DFT results

Formula  Space group  Case  Theory  Result
monoclinic lanthanum orthoniobate  -  -1.2% isotropic strain within the (001) plane  r2SCAN  maximum distance from Nb to its first-shell neighbors 1.920 Å
Zr2HfNbSe8  #12  +2% isotropic strain within the (100) plane  r²SCAN+rVV10  maximum distance from Nb to its first-shell neighbors 2.636 Å; ε⊥ (normal to the (100) plane) -1.009 %
Nb2PdSi2  #71  +1.5% strain applied along the [100] axis  r2SCAN  maximum distance from Nb to its first-shell neighbors 3.325 Å; average transverse strain -0.469 %
CuNbO3  #12  +2% isotropic strain within the (001) plane  HSE06  maximum distance from Nb to its first-shell neighbors 2.189 Å; ε⊥ (normal to the (001) plane) -0.757 %
Hf2NbV5S12  #1  -  HSE06  maximum distance from Nb to its first-shell neighbors 2.893 Å
NbW4Mo  #12  P = 6 GPa  r2SCAN  maximum distance from Nb to its first-shell neighbors 2.753 Å; (V − V0)/V0 -1.991 %
NbCuNi6  #65  -2% isotropic strain within the (001) plane  r2SCAN  maximum distance from Nb to its first-shell neighbors 2.603 Å; ε⊥ (normal to the (001) plane) 2.011 %
NbVN2  #44  -1.2% strain applied along the [001] axis  PBEsol  maximum distance from Nb to its first-shell neighbors 2.153 Å; average transverse strain 0.274 %
double perovskite LiLa2NbO6  -  +0.5% isotropic strain within the (001) plane  r2SCAN  maximum distance from Nb to its first-shell neighbors 2.000 Å; ε⊥ (normal to the (001) plane) -0.462 %
Nb (columbium)  #70  -  PBEsol  maximum distance from Nb to its first-shell neighbors 2.998 Å
ordered Ta0.5Nb0.5Mo4  #65  -1% isotropic strain within the (001) plane  r2SCAN  maximum distance from Nb to its first-shell neighbors 2.792 Å; ε⊥ (normal to the (001) plane) 0.930 %
Ta4NbW  #12  -1.6% isotropic strain within the (010) plane  r2SCAN  maximum distance from Nb to its first-shell neighbors 2.822 Å; ε⊥ (normal to the (010) plane) 1.676 %
Ta2Nb7  #12  +1% isotropic strain within the (100) plane  r2SCAN  maximum distance from Nb to its first-shell neighbors 3.345 Å; ε⊥ (normal to the (100) plane) -1.565 %